BiSbSeTe₂, two-dimensional crystal by DFT-LDA (remark: doubtful) => electron affinity 5.01 eV
WSeTe, sheet, two layers, turned 180°, Se over a hollow by rev-vdW-DF2 (remark: doubtful) => electron affinity 3.43 eV
MoTe₂ (molybdenum(IV) telluride), two-dimensional crystal by HSE06@PBE => electron affinity 3.43 eV
InSe (indium(II) selenide), two-dimensional crystal, two monolayers stacked with a 180° twist, selenium above indium by HSE06 hybrid DFT => electron affinity 4.29 eV
BiSbSe₂Te, two-dimensional crystal, 2L, θ = 180°, Se atop Se by PBE0@PBE (remark: doubtful) => electron affinity 4.17 eV
InGaSSe, two-dimensional crystal, two monolayers stacked with a 180° twist, selenium above sulfur by PBEsol+D3 (remark: doubtful) => electron affinity 4.52 eV
BiSbSe₃, two-dimensional crystal by HSE06+D3(BJ) (remark: doubtful) => electron affinity 4.77 eV
NiBr₂ (nickel dibromide), two-dimensional crystal, 2L, θ = 180°, Br aligned over a deeper Br atom by DFT (PBE) => electron affinity 5.17 eV
GaSe (gallium monoselenide), two-dimensional crystal by r2SCAN+D3(BJ) => electron affinity 3.50 eV
InS (indium(II) sulfide), two-dimensional crystal, bilayer, 180° twist, S above a hollow site by MS2 => electron affinity 4.59 eV
Sb₂SeTe₂, two-dimensional crystal, parallel bilayer, Te-on-Te stacking by PBE+D3 (remark: doubtful) => electron affinity 4.89 eV
WSe2, sheet, two layers, parallel, Se over Se by DFT (PBE) => electron affinity 3.50 eV
WS2, sheet, two layers, turned 180°, S over S by DFT (PBE) => electron affinity 3.83 eV
InGaSe2, sheet, two layers, turned 180°, Se over Ga by r2SCAN+D3(BJ) (remark: doubtful) => electron affinity 4.21 eV
Bi₂Te₃ (dibismuth tritelluride), two-dimensional crystal, 2L, θ = 180°, Te atop Te by r2SCAN+D3(BJ) => electron affinity 4.22 eV
MoSe2, sheet by HSE06@PBE => electron affinity 3.34 eV